Relaxed structures from a DFT study of a Si vacancy near the interface of Si2N2O on Si(001)

They can include metastable forms and reference structures, such as a clean host or a free molecule. Learned potentials proposed many of the starting structures, and made any amorphous part.

A periodic cell (H8N50O25Si160, charge -1, net moment 1 μB), relaxed in r2SCAN:
243
Lattice="11.5491 0 0 0 11.5491 0 -0.0578 0.2343 28.0609" pbc="T T T"
O 7.352 7.476 0.108
N 11.326 0.23 0.163
N 3.5 3.335 0.36
Si 9.49 3.909 0.718
Si 6.536 11.486 0.66
Si 1.379 0.339 0.886
Si 5.1 3.701 0.918
Si 5.885 7.636 0.857
Si 1.373 7.777 0.904
Si 9.701 0.1 0.977
Si 10.485 7.808 0.991
Si 2.075 4.027 1.138
Si 1.902 9.815 2.037
Si 5.816 1.811 2.1
Si 9.627 5.87 2.078
Si 5.964 9.648 2.093
Si 5.585 5.714 2.181
Si 9.762 9.677 2.247
Si 9.528 2.061 2.25
Si 1.675 2.09 2.409
Si 1.929 5.986 2.362
Si 7.647 5.816 3.442
Si 3.903 9.759 3.375
Si 3.811 1.917 3.482
Si 7.627 1.987 3.588
Si 11.481 5.776 3.595
Si 7.79 9.618 3.564
Si 0.098 9.75 3.612
Si 11.365 2.042 3.741
Si 3.831 5.929 3.691
Si 3.837 0.045 4.883
Si 3.841 3.88 4.87
Si 7.678 3.937 4.894
Si 7.69 7.705 4.91
Si -0.006 7.767 4.913
Si 3.875 7.897 4.914
Si 7.705 11.579 4.909
Si 11.521 0.074 5.01
Si 11.486 3.947 5.047
Si 1.935 0.069 6.295
Si 5.765 0.057 6.255
Si 1.937 3.894 6.274
Si 5.753 3.936 6.252
Si 9.551 3.935 6.335
Si 1.934 7.786 6.272
Si 5.777 7.802 6.3
Si 9.615 7.75 6.293
Si 9.588 11.591 6.331
Si 5.774 2.004 7.609
Si 1.953 5.828 7.614
Si 5.747 5.842 7.641
Si 1.934 1.993 7.653
Si 9.595 1.99 7.662
Si 9.604 5.842 7.687
Si 1.91 9.697 7.659
Si 5.773 9.721 7.667
Si 9.59 9.674 7.685
Si -0.007 1.996 8.998
Si 3.861 2.018 8.995
Si 7.673 1.994 9.01
Si 0.026 5.802 8.987
Si 3.835 5.819 9.021
Si 7.67 5.837 9.024
Si -0.007 9.688 9.026
Si 3.841 9.711 9.025
Si 7.672 9.715 9.056
Si 0.022 7.722 10.333
Si 3.838 7.755 10.346
Si -0.002 0.091 10.37
Si 3.852 0.123 10.371
Si 7.681 0.108 10.414
Si 0.015 3.895 10.398
Si 3.834 3.9 10.418
Si 7.689 3.895 10.392
Si 7.666 7.763 10.368
Si 1.93 0.162 11.731
Si 5.741 7.716 11.716
Si 9.634 7.729 11.655
Si 1.931 7.758 11.714
Si 9.634 11.641 11.745
Si 5.746 0.118 11.778
Si 1.912 3.896 11.821
Si 5.77 3.881 11.767
Si 9.628 3.886 11.754
Si 1.912 9.748 12.972
Si 5.716 9.669 13.001
Si 9.668 9.653 12.989
Si 5.77 5.795 13.109
Si 9.589 5.844 13.054
Si 1.935 5.863 13.128
Si 5.761 2.014 13.234
Si 9.681 1.975 13.178
Si 1.903 1.992 13.271
Si 7.69 9.534 14.226
Si 11.494 5.98 14.389
Si 3.775 9.663 14.359
Si 0.047 9.831 14.36
Si 7.761 1.956 14.531
Si 3.882 5.777 14.501
Si 7.695 5.775 14.47
Si -0.016 2.036 14.717
Si 3.83 2.033 14.691
Si 7.738 11.384 15.583
Si 3.772 7.758 15.721
Si 0.02 7.96 15.689
Si 7.617 7.74 15.754
Si 4.067 11.481 15.777
Si 7.825 3.899 15.918
Si 0.003 4.179 15.853
Si 11.464 11.526 16
Si 3.802 3.999 16.11
Si 9.584 8.221 16.911
Si 5.928 10.662 16.94
Si 1.879 7.787 17.13
Si 5.646 8.153 17.056
Si 5.893 3.676 17.235
Si 9.422 11.12 17.234
Si 9.739 4.423 17.326
Si 1.771 4.602 17.37
O 9.268 1.013 18.027
N 1.672 6.223 18.04
N 1.99 9.211 17.964
N 9.099 9.591 18.056
N 6.088 2.205 18.26
H 10.062 3.343 18.279
O 5.321 7.265 18.429
Si 9.771 6.585 18.479
N 1.79 0.719 18.585
O 1.434 3.544 18.56
N 6.297 4.703 18.625
Si 6.129 0.517 18.745
N 8.251 7.16 19.083
Si 1.7 2.185 19.421
Si 5.478 5.978 19.433
Si 3.185 0.333 19.542
Si 8.832 1.473 19.513
Si 6.627 3.277 19.516
Si 8.283 8.851 19.487
N 4.806 11.221 19.535
Si 1.669 9.418 19.567
Si 1.114 6.54 19.695
N 11.007 7.018 19.66
N 7.475 0.495 19.887
H 7.889 6.673 19.898
O 6.793 9.398 19.914
N 3.37 2.051 19.957
N 8.228 3.034 19.983
N 4.089 5.145 20.001
O 0.085 9.636 19.979
N 2.067 7.878 20.377
O 10.095 1.182 20.477
N 2.528 10.585 20.541
Si 4.091 3.393 20.656
Si 10.86 8.413 20.701
Si 5.444 10.024 20.695
N 1.322 5.312 20.819
O 6.266 6.476 20.83
O 5.7 3.143 20.853
N 9.229 8.799 20.937
N 0.792 2.5 20.983
Si 2.986 5.478 21.255
N 4.705 8.585 21.416
Si 7.455 0.331 21.598
Si 10.835 2.084 21.611
Si 8.404 3.267 21.704
O 10.011 3.501 21.829
Si 1.339 3.901 21.799
Si 3.042 8.124 21.794
N 3.059 3.883 21.893
N 5.98 11.13 21.957
Si 5.888 7.464 22.096
H 7.655 4.433 22.151
O -0.045 8.213 22.187
Si 2.394 10.777 22.199
N 8.676 10.975 22.348
N 8.003 1.766 22.501
N 3.047 6.583 22.538
Si 8.673 9.291 22.475
N 7.154 8.481 22.74
O 3.567 11.719 22.724
O 1.053 11.426 22.803
N 2.567 9.272 22.959
Si 5.088 0.311 23.193
N 10.728 1.418 23.23
Si 9.115 0.716 23.406
N 5.154 2.021 23.377
H 6.035 2.516 23.369
N 0.804 4.268 23.464
N 5.375 6.392 23.469
H 6.743 8.873 23.589
Si 11.094 8.085 23.742
Si 0.802 1.07 23.87
O 7.946 6.075 23.871
N 10.531 6.507 23.949
N 9.72 9.128 23.919
N 2.192 2.114 23.968
Si 3.767 5.971 23.993
Si 3.867 2.605 24.285
Si 11.319 5.114 24.443
N 3.493 4.31 24.457
Si 6.521 5.975 24.608
Si 2.193 9.378 24.609
Si 1.888 3.664 24.668
Si 9.207 5.951 24.828
N 0.879 8.232 24.842
N 5.39 11.35 24.796
H 1.786 10.711 24.94
N 8.509 11.566 24.913
N 9.869 4.361 25.029
H 5.186 10.408 25.106
O 6.552 4.473 25.226
Si 9.194 10.035 25.281
O 0.557 0.71 25.444
N 3.203 6.776 25.425
O 3.461 9.299 25.707
O 6.426 7.108 25.786
N 0.64 5.567 25.911
Si 1.505 7.003 25.878
Si 5.408 0.967 26.049
N 4.122 2.075 25.965
N 6.854 1.953 26.144
O 8.07 9.195 26.123
N 9.786 1.74 26.332
N 1.624 3.253 26.342
O 8.912 6.688 26.251
O 10.4 10.49 26.29
Si 8.25 0.981 26.364
Si 9.757 3.434 26.449
Si 10.971 0.476 26.533
Si 6.87 3.622 26.593
Si 7.693 7.705 26.605
Si 3.551 7.959 26.635
Si 2.939 2.44 27.136
Si 0.788 4.434 27.261
N 8.362 3.879 27.371
N 1.991 7.704 27.391
O 5.447 11.649 27.445
O 5.78 4.238 27.579
H 10.024 8.183 27.641
N 10.784 3.975 27.707
O 4.712 8.047 27.727
O 2.405 1.02 27.788
N 8.137 0.288 28.006

A periodic cell (H8N50O25Si160, charge -1, net moment 1 μB), relaxed in r2SCAN:
243
Lattice="11.5491 0 0 0 11.5491 0 -0.0578 0.2343 28.0609" pbc="T T T"
O 7.36 7.451 0.109
N 11.333 0.229 0.167
N 3.51 3.36 0.351
Si 9.511 3.904 0.714
Si 6.535 11.493 0.673
Si 5.885 7.639 0.841
Si 1.387 0.359 0.886
Si 5.109 3.711 0.924
Si 1.399 7.794 0.875
Si 9.709 0.101 0.99
Si 10.502 7.814 0.984
Si 2.081 4.041 1.134
Si 1.91 9.828 2.036
Si 5.816 1.821 2.112
Si 9.639 5.875 2.073
Si 5.966 9.648 2.093
Si 5.583 5.727 2.182
Si 9.534 2.067 2.26
Si 9.77 9.676 2.255
Si 1.678 2.107 2.414
Si 1.934 6.005 2.352
Si 7.652 5.828 3.442
Si 3.906 9.768 3.383
Si 3.811 1.931 3.494
Si 7.629 1.999 3.6
Si 11.487 5.794 3.599
Si 7.792 9.623 3.571
Si 0.104 9.759 3.622
Si 3.829 5.942 3.693
Si 11.369 2.058 3.753
Si 3.836 0.057 4.894
Si 3.838 3.897 4.881
Si 7.676 3.954 4.904
Si 7.688 7.712 4.923
Si -0.008 7.777 4.932
Si 3.871 7.907 4.925
Si 7.703 11.589 4.919
Si 11.52 0.087 5.022
Si 11.484 3.968 5.061
Si 1.934 0.083 6.309
Si 5.763 0.074 6.271
Si 9.584 0.057 6.348
Si 1.936 3.911 6.29
Si 5.748 3.955 6.266
Si 1.933 7.796 6.29
Si 5.772 7.815 6.315
Si 9.607 7.759 6.319
Si 9.546 3.955 6.355
Si 5.767 2.025 7.628
Si 1.948 5.841 7.639
Si 1.932 2.009 7.668
Si 9.587 2.008 7.683
Si 5.734 5.859 7.662
Si 9.585 5.853 7.728
Si 1.907 9.711 7.675
Si 5.765 9.737 7.684
Si 9.58 9.689 7.708
Si -0.009 2.01 9.015
Si 3.854 2.036 9.02
Si 7.662 2.022 9.038
Si 0.021 5.812 9.014
Si -0.01 9.703 9.042
Si 3.834 9.73 9.049
Si 3.828 5.834 9.055
Si 7.637 5.853 9.07
Si 7.657 9.737 9.082
Si -0.005 0.105 10.388
Si 3.84 0.142 10.4
Si 7.66 0.135 10.44
Si 0.009 3.903 10.426
Si 0.018 7.738 10.352
Si 3.829 7.777 10.376
Si 7.638 7.791 10.407
Si 3.82 3.912 10.456
Si 7.65 3.91 10.451
Si 9.625 0.126 11.747
Si 1.923 7.782 11.746
Si 9.626 7.757 11.664
Si 5.726 0.144 11.818
Si 1.919 0.177 11.765
Si 9.617 3.921 11.775
Si 5.713 7.758 11.775
Si 1.902 3.893 11.867
Si 5.723 3.856 11.853
Si 9.659 9.683 12.98
Si 1.9 9.768 13.018
Si 5.76 5.812 13.14
Si 9.611 5.886 13.081
Si 5.687 9.721 13.073
Si 9.651 2.012 13.179
Si 1.928 5.879 13.151
Si 1.881 1.989 13.334
Si 5.668 1.977 13.361
Si 7.702 9.563 14.234
Si 11.512 6.051 14.447
Si 3.747 9.715 14.443
Si 0.01 9.938 14.359
Si 7.74 1.938 14.54
Si 3.867 5.749 14.529
Si 7.707 5.781 14.472
Si 11.481 2.086 14.719
Si 3.714 1.883 14.889
Si 7.742 11.383 15.626
Si 7.673 7.749 15.737
Si 3.872 7.767 15.701
Si 0.065 8.085 15.712
Si 7.849 3.892 15.898
Si 0.023 4.227 15.884
Si 11.472 11.619 16.018
Si 3.797 3.974 16.138
Si 3.788 11.266 16.238
Si 9.624 8.243 16.928
Si 5.964 10.632 16.927
Si 2.001 7.958 17.07
Si 5.731 8.142 17.062
Si 5.927 3.613 17.197
Si 9.435 11.154 17.225
Si 9.739 4.418 17.333
Si 1.814 4.719 17.382
N 2.873 10.861 17.73
N 1.733 6.404 18.018
N 2.166 9.523 17.994
O 9.282 1.026 18.068
N 9.126 9.601 18.064
N 6.146 2.115 18.196
H 10.038 3.356 18.318
O 5.354 7.208 18.398
Si 9.77 6.569 18.458
O 1.476 3.745 18.634
N 6.31 4.623 18.61
Si 6.204 0.435 18.753
N 8.255 7.156 19.064
Si 1.272 2.177 19.256
Si 3.317 11.695 19.317
Si 5.468 5.899 19.375
N 3.092 1.877 19.523
Si 6.569 3.181 19.492
Si 8.309 8.845 19.471
Si 8.834 1.465 19.55
Si 1.623 9.469 19.621
Si 1.129 6.571 19.674
N 11.007 6.986 19.655
N 4.915 11.225 19.672
N 4.042 5.064 19.847
N 7.518 0.439 19.921
H 7.866 6.66 19.861
O 6.829 9.355 19.94
O 0.03 9.586 19.887
N 8.149 2.995 20.044
N 2.077 7.944 20.315
Si 3.889 3.21 20.352
N 2.379 10.755 20.426
O 10.05 1.204 20.57
O 5.471 2.906 20.669
Si 10.839 8.367 20.688
N 1.347 5.379 20.823
O 6.207 6.399 20.805
Si 5.537 10.001 20.758
N 9.232 8.773 20.937
N 0.666 2.581 20.995
Si 3.041 5.379 21.178
N 4.736 8.571 21.399
Si 7.5 0.29 21.632
Si 10.759 2.15 21.687
N 3.014 3.737 21.711
Si 3.081 8.101 21.74
Si 8.3 3.233 21.758
Si 1.297 3.935 21.754
O 9.887 3.539 21.928
N 6.06 11.058 22.044
Si 5.904 7.415 22.069
Si 2.391 10.845 22.123
H 7.434 4.328 22.184
O -0.029 8.221 22.16
N 3.129 6.535 22.439
N 8.738 10.949 22.369
Si 8.692 9.265 22.481
N 7.983 1.721 22.558
O 3.619 11.736 22.594
N 7.181 8.424 22.72
N 2.566 9.301 22.841
O 1.063 11.457 22.78
Si 5.111 0.296 23.192
N 10.72 1.437 23.285
Si 9.122 0.692 23.448
N 5.186 2.001 23.377
H 6.073 2.48 23.413
N 0.84 4.305 23.45
N 5.406 6.38 23.463
H 6.788 8.745 23.606
Si 11.111 8.075 23.722
Si 0.805 1.074 23.879
Si 3.797 5.956 23.948
O 7.967 6.031 23.866
N 10.547 6.5 23.933
N 9.732 9.099 23.93
N 2.21 2.095 23.96
Si 3.893 2.589 24.264
N 3.517 4.29 24.352
Si 11.346 5.121 24.449
Si 2.234 9.378 24.517
Si 1.918 3.655 24.622
Si 6.543 5.949 24.606
Si 9.231 5.933 24.823
N 0.929 8.231 24.776
N 5.335 11.35 24.81
H 1.859 10.716 24.869
N 8.503 11.532 24.937
N 9.905 4.351 25.03
H 5.177 10.402 25.121
O 6.555 4.45 25.227
Si 9.208 10.008 25.294
N 3.216 6.743 25.388
O 0.583 0.683 25.451
O 3.511 9.257 25.597
O 6.449 7.086 25.779
N 0.622 5.611 25.928
Si 1.524 7.016 25.853
N 4.138 2.102 25.96
Si 5.406 0.972 26.056
N 6.865 1.94 26.147
O 8.084 9.17 26.134
O 8.931 6.667 26.246
N 9.796 1.72 26.323
N 1.654 3.3 26.308
O 10.421 10.47 26.29
Si 8.257 0.965 26.38
Si 9.78 3.416 26.444
Si 10.986 0.46 26.537
Si 6.886 3.608 26.598
Si 7.71 7.679 26.611
Si 3.584 7.951 26.581
Si 2.949 2.472 27.124
Si 0.799 4.455 27.25
N 8.385 3.867 27.362
N 2.024 7.738 27.351
O 5.446 11.659 27.455
O 5.807 4.234 27.59
H 10.021 8.193 27.64
N 10.808 3.952 27.703
O 4.739 8.059 27.68
O 2.397 1.058 27.776
N 8.142 0.287 28.022

A periodic cell (H8N50O25Si160), relaxed in r2SCAN:
243
Lattice="11.5491 0 0 0 11.5491 0 -0.0578 0.2343 28.0609" pbc="T T T"
O 7.344 7.432 0.086
N 11.323 0.24 0.164
N 3.49 3.371 0.343
Si 6.515 11.476 0.637
Si 9.484 3.896 0.693
Si 5.875 7.623 0.835
Si 1.386 0.356 0.884
Si 5.098 3.708 0.914
Si 1.391 7.79 0.876
Si 9.697 0.098 0.989
Si 10.495 7.8 0.987
Si 2.059 4.046 1.131
Si 1.913 9.825 2.036
Si 5.803 1.807 2.088
Si 9.636 5.856 2.076
Si 5.965 9.639 2.079
Si 9.529 2.063 2.249
Si 5.588 5.713 2.184
Si 9.771 9.67 2.251
Si 1.674 2.104 2.412
Si 1.94 6.002 2.359
Si 3.915 9.758 3.39
Si 3.812 1.921 3.493
Si 7.656 5.809 3.453
Si 7.625 1.982 3.582
Si 11.492 5.779 3.606
Si 7.795 9.618 3.563
Si 0.108 9.757 3.623
Si 3.841 5.922 3.707
Si 11.367 2.05 3.751
Si 3.853 0.051 4.903
Si 3.859 3.872 4.901
Si 7.687 3.922 4.91
Si 7.707 7.707 4.92
Si 0.011 7.772 4.931
Si 3.899 7.893 4.937
Si 7.72 11.583 4.918
Si 11.532 0.084 5.031
Si 11.497 3.949 5.071
Si 1.952 0.076 6.321
Si 5.791 0.069 6.28
Si 1.952 3.886 6.305
Si 5.778 3.908 6.293
Si 1.955 7.786 6.296
Si 5.81 7.803 6.332
Si 9.63 7.758 6.315
Si 9.598 0.054 6.363
Si 9.559 3.93 6.37
Si 1.981 5.825 7.641
Si 1.958 1.99 7.703
Si 5.81 1.984 7.693
Si 9.608 1.992 7.728
Si 5.799 5.825 7.66
Si 9.619 5.849 7.715
Si 1.938 9.702 7.685
Si 5.81 9.741 7.695
Si 9.611 9.681 7.718
Si 0.046 5.802 9.01
Si 3.89 5.808 9.023
Si 3.878 9.73 9.049
Si 0.019 1.989 9.061
Si 3.878 1.997 9.071
Si 7.711 1.985 9.136
Si 7.702 5.829 9.085
Si 0.021 9.691 9.056
Si 7.703 9.738 9.108
Si 3.91 7.753 10.321
Si 0.055 3.907 10.443
Si 0.049 7.721 10.355
Si 7.653 7.779 10.401
Si 0.031 11.623 10.438
Si 3.858 0.097 10.472
Si 3.902 3.916 10.451
Si 7.754 3.915 10.517
Si 7.753 11.63 10.56
Si 9.627 7.714 11.641
Si 2.021 7.747 11.662
Si 1.978 3.926 11.828
Si 5.738 7.767 11.789
Si 1.917 0.105 11.859
Si 5.767 0.118 11.869
Si 5.803 3.942 11.867
Si 9.73 3.851 11.89
Si 9.75 11.584 11.916
Si 1.996 5.908 13.123
Si 9.644 5.881 13.091
Si 9.713 9.524 13.111
Si 1.89 9.614 13.059
Si 5.657 9.689 13.14
Si 5.758 5.883 13.229
Si 5.867 2.047 13.284
Si 2.012 2.052 13.275
Si 9.867 1.932 13.372
Si 0.034 6.378 14.328
Si 7.686 9.532 14.276
Si 0.082 8.919 14.43
Si 7.737 5.819 14.517
Si 3.688 9.766 14.53
Si 7.864 1.925 14.606
Si 3.932 2.078 14.671
Si 3.834 5.924 14.658
Si 0.266 2.225 14.884
Si 7.753 11.351 15.68
Si 0.052 4.491 15.791
Si 7.707 7.772 15.816
Si 7.874 3.914 15.926
Si 3.705 7.914 16.007
Si 3.69 11.66 15.967
Si 3.817 4.037 16.119
Si 0.045 9.949 16.548
Si 1.243 0.502 16.611
Si 5.823 10.728 16.898
Si 9.672 8.369 16.974
Si 5.723 8.204 17.092
Si 5.921 3.661 17.211
Si 9.799 4.488 17.304
Si 1.77 4.659 17.344
Si 9.44 10.988 17.321
N 1.228 9.401 17.895
O 9.344 0.961 18.044
Si 2.224 7.93 18.043
N 1.578 6.261 18.084
N 6.104 2.162 18.243
H 10.166 3.385 18.228
N 8.971 9.545 18.222
Si 9.798 6.64 18.441
N 1.021 0.684 18.45
O 1.417 3.478 18.47
O 5.361 7.274 18.461
N 6.309 4.665 18.635
Si 6.159 0.471 18.738
N 8.259 7.061 19.122
Si 1.033 10.594 19.169
Si 1.49 2.123 19.36
Si 5.493 5.952 19.402
Si 8.845 1.439 19.497
Si 6.613 3.227 19.496
Si 8.261 8.737 19.553
Si 1.003 6.516 19.713
N 11.001 7.178 19.665
N 4.91 11.202 19.726
N 3.215 1.998 19.772
N 7.495 0.459 19.898
N 4.035 5.117 19.873
H 7.998 6.501 19.927
N 8.208 2.994 19.992
N 2.297 7.739 20.014
O 6.809 9.321 19.983
O 11.398 9.976 20.107
Si 3.561 0.425 20.281
N 2.247 10.879 20.372
O 10.072 1.161 20.521
Si 3.997 3.415 20.475
Si 10.83 8.552 20.693
O 5.563 3.023 20.75
N 1.217 5.302 20.823
O 6.209 6.411 20.848
Si 5.575 9.968 20.796
N 0.739 2.462 20.959
N 9.188 8.71 21.016
Si 2.924 5.49 21.13
N 4.734 8.581 21.399
Si 7.515 0.311 21.608
Si 10.788 2.075 21.649
Si 3.075 8.116 21.58
Si 8.383 3.245 21.703
O 9.986 3.502 21.843
Si 1.3 3.879 21.771
N 3.009 3.863 21.755
O 3.602 0.239 22.123
H 7.579 4.384 22.129
Si 5.88 7.422 22.1
O 0.033 8.312 22.13
Si 2.229 10.767 22.061
N 6.061 11.093 22.05
N 3.041 6.604 22.41
N 8.729 10.953 22.359
N 8.008 1.748 22.52
Si 8.653 9.265 22.519
N 7.116 8.473 22.767
N 2.577 9.299 22.768
O 1.041 11.435 22.848
Si 5.052 0.347 23.11
H 5.963 2.544 23.179
N 10.723 1.42 23.268
N 5.102 2.033 23.313
Si 9.108 0.695 23.444
N 0.784 4.227 23.432
N 5.348 6.379 23.453
H 6.696 8.83 23.626
Si 11.11 8.084 23.678
O 7.917 6.041 23.83
Si 0.79 1.082 23.919
N 2.208 2.082 23.944
Si 3.732 5.981 23.914
N 10.533 6.501 23.86
N 9.723 9.095 23.932
Si 3.873 2.632 24.288
N 3.463 4.314 24.35
Si 11.309 5.111 24.404
Si 2.247 9.341 24.474
Si 1.878 3.651 24.632
Si 6.499 5.944 24.592
N 0.928 8.224 24.733
N 5.087 11.391 24.722
Si 9.201 5.953 24.764
H 1.918 10.697 24.815
N 8.467 11.525 24.918
N 9.861 4.364 24.983
H 4.921 10.439 25.029
O 6.514 4.439 25.193
Si 9.189 10.006 25.295
N 3.182 6.739 25.372
O 0.586 0.666 25.47
O 3.524 9.22 25.551
Si 1.5 7.01 25.835
O 6.423 7.08 25.761
N 0.614 5.587 25.869
Si 5.362 0.972 26.022
N 4.129 2.14 25.961
N 6.833 1.922 26.096
O 8.053 9.173 26.119
O 8.919 6.688 26.189
N 9.78 1.724 26.278
N 1.623 3.28 26.305
O 10.398 10.483 26.283
Si 8.237 0.966 26.366
Si 9.746 3.427 26.406
Si 10.966 0.468 26.545
Si 6.85 3.595 26.567
Si 7.689 7.676 26.589
Si 3.566 7.931 26.574
Si 2.932 2.48 27.135
Si 0.772 4.453 27.236
N 8.351 3.853 27.328
N 1.996 7.736 27.331
O 5.454 11.61 27.379
O 5.777 4.219 27.563
H 10.017 8.169 27.638
N 10.771 3.969 27.66
O 4.716 8.037 27.675
O 2.401 1.054 27.768
N 8.13 0.295 28.001

A periodic cell (H8N50O25Si160), relaxed in r2SCAN:
243
Lattice="11.5491 0 0 0 11.5491 0 -0.0578 0.2343 28.0609" pbc="T T T"
O 7.347 7.458 0.1
N 11.325 0.245 0.169
N 3.499 3.343 0.345
Si 9.489 3.92 0.713
Si 6.534 11.495 0.674
Si 1.382 0.346 0.896
Si 5.098 3.708 0.919
Si 5.884 7.634 0.861
Si 1.366 7.777 0.902
Si 9.699 0.116 0.989
Si 10.478 7.822 0.992
Si 2.074 4.037 1.128
Si 1.904 9.823 2.033
Si 5.818 1.83 2.111
Si 9.626 5.884 2.078
Si 5.965 9.656 2.093
Si 5.584 5.721 2.189
Si 9.529 2.084 2.255
Si 9.763 9.694 2.252
Si 1.678 2.108 2.413
Si 1.928 5.994 2.362
Si 7.649 5.842 3.449
Si 3.905 9.789 3.375
Si 3.815 1.956 3.499
Si 7.628 2.025 3.6
Si 11.48 5.802 3.599
Si 7.792 9.649 3.567
Si 0.102 9.777 3.614
Si 11.368 2.077 3.746
Si 3.831 5.957 3.696
Si 3.842 0.078 4.888
Si 7.71 0.065 4.914
Si 3.85 3.923 4.894
Si 7.681 3.976 4.913
Si 7.697 7.74 4.912
Si -0.002 7.799 4.916
Si 3.877 7.934 4.913
Si 11.526 0.108 5.012
Si 11.489 3.982 5.058
Si 1.94 0.113 6.299
Si 5.772 0.106 6.264
Si 9.594 0.087 6.337
Si 1.94 3.942 6.29
Si 5.763 3.996 6.286
Si 1.939 7.832 6.274
Si 9.62 7.795 6.298
Si 5.785 7.857 6.296
Si 9.558 3.982 6.352
Si 5.785 2.05 7.628
Si 1.958 5.885 7.626
Si 1.941 2.038 7.661
Si 9.604 2.036 7.673
Si 5.764 5.928 7.664
Si 9.613 5.897 7.7
Si 1.916 9.744 7.663
Si 9.6 9.72 7.692
Si 5.784 9.771 7.674
Si 0.002 2.049 9.009
Si 3.866 2.07 9.007
Si 7.689 2.054 9.031
Si 0.033 5.875 9.003
Si 3.842 5.9 9.031
Si 0.003 9.748 9.035
Si 3.85 9.768 9.027
Si 7.692 5.929 9.055
Si 7.686 9.778 9.067
Si 0.013 0.145 10.386
Si 3.853 0.168 10.383
Si 7.713 0.162 10.434
Si 0.02 3.964 10.393
Si 3.843 3.974 10.403
Si 7.685 3.977 10.395
Si 0.035 7.797 10.362
Si 3.829 7.835 10.374
Si 7.724 7.861 10.422
Si 9.624 3.986 11.735
Si 5.758 7.763 11.707
Si 1.938 0.227 11.756
Si 5.763 0.167 11.769
Si 9.665 0.181 11.778
Si 5.761 3.924 11.774
Si 1.929 3.972 11.796
Si 1.921 7.87 11.77
Si 9.703 7.894 11.757
Si 5.765 9.708 12.977
Si 5.763 5.846 13.109
Si 1.93 5.934 13.119
Si 9.61 5.941 13.055
Si 1.893 9.859 13.087
Si 5.746 2.049 13.244
Si 1.868 2.093 13.237
Si 9.747 2.102 13.151
Si 9.846 9.836 13.168
Si 7.754 9.528 14.185
Si 3.851 9.714 14.334
Si 7.699 5.79 14.448
Si 11.506 6.084 14.402
Si 7.797 2.016 14.473
Si 3.865 5.813 14.502
Si -0.005 2 14.688
Si 3.788 2.027 14.664
Si 0.222 10.213 14.744
Si 7.623 11.406 15.469
Si 7.595 7.743 15.726
Si 3.767 7.809 15.711
Si -0.011 8.104 15.674
Si 0.012 4.199 15.755
Si 7.83 3.911 15.9
Si 3.824 11.479 15.865
Si 3.801 4.005 16.077
Si 9.544 8.172 16.916
Si 5.864 10.679 16.884
Si 1.831 7.805 17.077
Si 5.636 8.149 17.052
Si 1.808 10.965 17.138
Si 5.891 3.664 17.202
Si 9.777 4.385 17.273
Si 1.76 4.615 17.285
Si 8.866 10.988 17.335
O 9.259 0.868 18.012
N 1.677 6.26 18.028
N 1.906 9.385 17.975
N 8.959 9.486 18.124
N 6.084 2.164 18.227
H 10.068 3.283 18.222
O 1.426 3.471 18.442
O 5.316 7.239 18.424
N 1.845 0.595 18.482
Si 9.758 6.514 18.467
N 6.293 4.664 18.623
Si 6.115 0.479 18.723
N 8.239 7.03 19.13
Si 1.655 2.148 19.331
Si 5.479 5.944 19.419
Si 8.822 1.419 19.493
Si 6.617 3.226 19.484
Si 3.248 0.288 19.62
Si 8.223 8.704 19.559
N 4.813 11.173 19.576
Si 1.098 6.509 19.674
N 10.997 6.987 19.654
Si 1.607 9.413 19.67
N 7.464 0.44 19.87
N 3.307 1.998 19.861
H 7.931 6.503 19.941
N 8.218 2.977 19.954
N 4.083 5.092 19.977
O 6.767 9.324 19.952
O 0.018 9.596 19.989
N 2.067 7.878 20.337
O 10.097 1.121 20.434
Si 4.066 3.346 20.598
N 2.455 10.614 20.567
Si 10.817 8.344 20.726
Si 5.461 9.977 20.745
O 5.656 3.036 20.796
N 1.323 5.266 20.772
O 6.227 6.447 20.836
N 0.772 2.44 20.892
N 9.189 8.695 20.985
Si 2.984 5.413 21.238
N 4.685 8.558 21.43
Si 7.464 0.292 21.591
Si 10.824 2.027 21.577
Si 8.407 3.226 21.674
O 10.017 3.455 21.771
Si 1.315 3.844 21.754
N 3.033 3.803 21.84
Si 3.036 8.085 21.8
N 5.99 11.103 21.976
H 7.654 4.397 22.106
Si 5.87 7.426 22.113
O -0.035 8.191 22.188
Si 2.387 10.754 22.248
N 8.688 10.936 22.335
N 8.013 1.73 22.476
N 3.032 6.533 22.507
Si 8.652 9.253 22.511
O 3.583 11.702 22.685
N 7.121 8.461 22.762
O 1.045 11.395 22.827
N 2.559 9.234 22.963
Si 5.096 0.3 23.206
N 10.729 1.389 23.202
Si 9.116 0.683 23.403
N 5.143 2.01 23.366
H 6.026 2.501 23.41
N 0.779 4.216 23.411
N 5.357 6.365 23.469
H 6.712 8.83 23.622
Si 11.085 8.059 23.748
Si 0.792 1.053 23.882
O 7.93 6.045 23.854
N 10.519 6.479 23.916
N 9.712 9.1 23.933
N 2.18 2.09 23.952
Si 3.754 5.945 23.99
Si 3.854 2.584 24.289
N 3.467 4.287 24.417
Si 11.302 5.078 24.399
Si 6.512 5.954 24.609
Si 2.184 9.346 24.626
Si 1.864 3.646 24.654
Si 9.197 5.929 24.81
N 0.867 8.207 24.842
N 5.374 11.341 24.806
H 1.789 10.689 24.93
N 8.504 11.55 24.905
N 9.857 4.338 25.002
H 5.193 10.396 25.12
O 6.533 4.452 25.217
Si 9.191 10.022 25.296
O 0.548 0.688 25.444
N 3.196 6.763 25.405
O 3.451 9.275 25.712
N 0.66 5.517 25.847
O 6.425 7.098 25.772
Si 1.5 6.97 25.869
N 4.117 2.069 25.96
Si 5.404 0.963 26.061
N 6.851 1.945 26.13
O 8.057 9.184 26.12
O 8.911 6.679 26.226
N 9.783 1.732 26.312
N 1.618 3.226 26.327
O 10.396 10.484 26.297
Si 8.247 0.976 26.366
Si 9.75 3.427 26.439
Si 10.966 0.473 26.547
Si 6.864 3.613 26.593
Si 7.69 7.691 26.603
Si 3.543 7.931 26.641
Si 2.937 2.435 27.14
Si 0.787 4.415 27.244
N 8.359 3.877 27.358
N 1.98 7.665 27.383
O 5.444 11.655 27.455
O 5.777 4.238 27.573
H 10.013 8.191 27.64
N 10.777 3.984 27.684
O 4.709 8.026 27.722
O 2.407 1.017 27.789
N 8.136 0.299 28.006
